{"compound": "Ag2ZnTiS3Te", "space_group": "Cm, No. 8", "method": "MACE-MPA-0+D3(BJ) (machine-learned potential)", "remark": "without LO-TO splitting", "highest-frequency Γ mode without LO–TO splitting [cm^-1]": 378}
{"compound": "Hf3ScTi4P4", "space_group": "I4mm", "method": "r2SCAN", "remark": "without LO-TO splitting", "highest-frequency Γ mode without LO–TO splitting [cm^-1]": 400}